First-principles data

We ran transition-state theory on ωB97M-V//r²SCAN+rVV10 on (cyclopentadienyl)tris(dimethylamido)hafnium adsorbed on a full inhibitor layer of 1,3-dimethylimidazol-2-ylidene (bound by IMe + H* → C5H9N2*; 0.8 per nm²) on a-HfO2 (6.7 OH/nm²) (1.19 nm² cell) (remark: not checked against measurements; it binds more strongly between the inhibitors; one patch of a glass that a learned potential made; with estimated vibrations) and found that its log10 of the rate constant of molecular desorption in s⁻¹ (150 °C) is 6.7, its log10 of the rate constant of molecular desorption in s⁻¹ (250 °C) is 9.8 and its log10 of the rate constant of molecular desorption in s⁻¹ (350 °C) is 12.0.

When HfCl4 adsorbed on a full inhibitor layer of bis(dimethylamino)dimethylsilane (bound by SiMe2(NMe2)2 + H* → SiC4H12N* + C2H7N; 1.8 per nm²) on a-Al2O3 (7.2 OH/nm²) (1.11 nm² cell) is calculated with transition-state theory on HSE06-D3(BJ)//r²SCAN+rVV10 (remark: not checked against measurements; one patch of a glass that a learned potential made; the slab has a lower form; with estimated vibrations), the log10 of the rate constant of molecular desorption in s⁻¹ (150 °C) is -1.2, the log10 of the rate constant of molecular desorption in s⁻¹ (250 °C) is 2.3 and the log10 of the rate constant of molecular desorption in s⁻¹ (350 °C) is 4.7.

We ran RPBE//r²SCAN+rVV10 on the reaction MoO2(acac)2 → C10H13MoO6* + H* (by C-H scission; MoO2(acac)2 = bis(acetylacetonato)dioxomolybdenum) on bare ruthenium(0001) (1.57 nm² cell) (remark: r2SCAN+rVV10 missed its lab check on barriers; a structure isn't fully relaxed) and found that its transition-state energy (relative to the separated reactants) is 0.36 eV.

When the reaction O-H* + Ru(EtCp)2 → O-Ru(EtCp)* + EtCpH (Ru(EtCp)2 = bis(ethylcyclopentadienyl)ruthenium) at a full inhibitor layer of butanoic acid (bound by nPrCOOH + OH* → C4H7O2* + H2O; 3.4 per nm²), less one molecule per cell, on a-SiO2 (4.1 OH/nm²) (1.45 nm² cell, gas at 10 Pa) is calculated with transition-state theory on optB88-vdW//r²SCAN+rVV10 (remark: not checked against measurements; an unconfirmed saddle; one patch of a glass that a learned potential made; the separated products may be too high; the slab has a lower form; with estimated vibrations), the log10 of the net rate per site in s⁻¹, ignoring competing reactions (150 °C) is -12.6 and the log10 of the net rate per site in s⁻¹, ignoring competing reactions (250 °C) is -10.8.

We ran rev-vdW-DF2//r²SCAN+rVV10 on the reaction Ru(EtCp)2 → C14H17Ru* + H* (by C-H scission, on the surface's metal atoms; Ru(EtCp)2 = bis(ethylcyclopentadienyl)ruthenium) at a full inhibitor layer of aniline (bound by aniline + OH* → C6H6N* + H2O; 3.8 per nm²) on disordered RuO2 layer on Ru(0001), with 3.8 OH per nm² (a model of ruthenium's native oxide) (1.57 nm² cell) (remark: not checked against measurements; from a constrained structure, not a true saddle; its electronic state is in doubt; one patch of a glass that a learned potential made; other bonds change too) and found that its transition-state energy (relative to the separated reactants) is 1.21 eV.

We ran transition-state theory on optB88-vdW//r²SCAN+rVV10 on the reaction MoF6 → MoF5* + F* (opening one of the surface's Si-N bonds) on β-phase Si3N4 (0001) facet with areal densities [Si-H] = 6.0 nm⁻² and [NH] = 6.0 nm⁻² (1.50 nm² cell, gas at 10 Pa) (remark: r2SCAN+rVV10 missed its lab check on sticking probabilities; includes a rearrangement of the surface; the adsorbed molecule has a nearly broken bond; the path was followed in a higher electronic state; with estimated vibrations) and found that its log10 of the rate constant of the reaction from the adsorbed state in s⁻¹ (250 °C) is -15.0.

When the reaction Si-H* + Ru(tmm)(CO)3 → Si-Ru(CO)3(tmm·H)* (Ru(tmm)(CO)3 = tricarbonyl(trimethylenemethane)ruthenium) at a full inhibitor layer of (dimethylamino)trimethylsilane (bound by SiMe3(NMe2) + H* → SiC3H9* + C2H7N; 3.4 per nm²), less one molecule per cell, on Si(100)-(2×1), with one OH and one H on each dimer, and every OH on the same side of the row (1.18 nm² cell, gas at 10 Pa) is calculated with transition-state theory on rev-vdW-DF2//r²SCAN+rVV10 (remark: not checked against measurements; its electronic state is in doubt; the product can fall back, so it assumes a further step that takes 1 s; with estimated vibrations), the log10 of the net rate per site in s⁻¹, ignoring competing reactions (150 °C) is -29.1, the log10 of the net rate per site in s⁻¹, ignoring competing reactions (250 °C) is -26.3 and the log10 of the net rate per site in s⁻¹, ignoring competing reactions (350 °C) is -24.4.

We ran optB88-vdW//r²SCAN+rVV10 on bis(ethylcyclopentadienyl)ruthenium adsorbed on a full inhibitor layer of acetic acid (bound by AcOH + OH* → C2H3O2* + H2O; 4.1 per nm²) on amorphous MoO3, OH coverage 4.1 nm⁻² (native MoOx model) (1.46 nm² cell) (remark: not checked against measurements; a structure isn't fully relaxed; its electronic state is in doubt; one patch of a glass that a learned potential made; the reference layer relaxed to a lower form) and found that its molecular adsorption energy (negative if bound) is -0.95 eV.

We ran transition-state theory on optB88-vdW//r²SCAN+rVV10 on the reaction [O]* + Mo(cht)(CO)3 → [O]Mo(cht)(CO)2* + CO (Mo(cht)(CO)3 = tricarbonyl(cycloheptatriene)molybdenum) at a full inhibitor layer of acetic acid (bound by AcOH → C2H3O* + O* + ½ H2; 3.9 per nm²) on bare molybdenum(110) (1.54 nm² cell, gas at 10 Pa) (remark: not checked against measurements; a spectator ligand has slipped on or left its metal; from a constrained structure, not a true saddle; with estimated vibrations) and found that its log10 of the net rate per site in s⁻¹, ignoring competing reactions (150 °C) is -9.2, its log10 of the net rate per site in s⁻¹, ignoring competing reactions (250 °C) is -8.0 and its log10 of the net rate per site in s⁻¹, ignoring competing reactions (350 °C) is -7.4.

When (cyclopentadienyl)trimethoxohafnium adsorbed on a full inhibitor layer of aniline (bound by aniline → C6H6N* + ½ H2; 2.7 per nm²), less one molecule per cell, on bare tungsten(110) (1.48 nm² cell) is calculated with rev-vdW-DF2//r²SCAN+rVV10 (remark: not checked against measurements), the molecular adsorption energy (negative if bound) is -0.86 eV.

When the reaction HfCl4 → HfCl3* + Cl* at a full inhibitor layer of ethanol (bound by EtOH → C2H5O* + ½ H2; 6.7 per nm²), less one molecule per cell, on TiN (100), bare (1.78 nm² cell, gas at 10 Pa) is calculated with transition-state theory on rev-vdW-DF2//r²SCAN+rVV10 (remark: not checked against measurements; from a constrained structure, not a true saddle; the rate leaves out the wait in a deeper state, so may be far too fast; the top may be a constrained point on the way into the layer; with estimated vibrations), the Arrhenius activation energy of the reaction from the adsorbed state (250 °C) is 0.31 eV, the log10 of the reverse rate constant in s⁻¹ (250 °C) is -8.4 and the log10 of the reaction probability per collision (250 °C) is -4.1.

When bis(cyclopentadienyl)cobalt adsorbed on a full inhibitor layer of butanethiol (bound by BuSH → C4H9S* + ½ H2; 6.1 per nm²) on bare cobalt(0001) (1.47 nm² cell) is calculated with optB88-vdW//r²SCAN+rVV10 (remark: not checked against measurements; its electronic state is in doubt), the molecular adsorption energy (negative if bound) is -0.48 eV.

We ran optB88-vdW//r²SCAN+rVV10 on the reaction C3H9OSi* + H2O → C3H10OSi + OH* at a full inhibitor layer of (dimethylamino)trimethylsilane (bound by SiMe3(NMe2) + H* → SiC3H9* + C2H7N; 2.8 per nm²) on wurtzite-structure (B4) CoO(0001) with 5.7 bridging OH per nm², standing in for the native oxide of cobalt (1.40 nm² cell) (remark: r2SCAN+rVV10 missed its lab check on layers' densities and losses; a higher saddle may lie on the way; the saddle may be that of another motion; the top comes before the co-reactant splits; this method nearly closes the oxide's gap) and found that its transition-state energy (relative to the separated reactants) is 0.26 eV.

We ran transition-state theory on optB88-vdW//r²SCAN+rVV10 on the reaction [C4H9S]* + Ru(PhEt)(Et-chd) → [C4H9S]Ru(PhEt)* + Et-chd (Ru(PhEt)(Et-chd) = (1-ethyl-1,4-cyclohexadiene)(ethylbenzene)ruthenium) at a full inhibitor layer of butanethiol (bound by BuSH → C4H9S* + ½ H2; 6.1 per nm²), less one molecule per cell, on bare copper(111) (1.48 nm² cell, gas at 10 Pa) (remark: not checked against measurements; from a constrained structure, not a true saddle; its electronic state is in doubt; with estimated vibrations) and found that its Arrhenius activation energy of the reaction from the adsorbed state (250 °C) is 3.83 eV, its log10 of the rate constant of the reaction from the adsorbed state in s⁻¹ (250 °C) is -21.0 and its log10 of the reaction probability per collision (250 °C) is -32.3.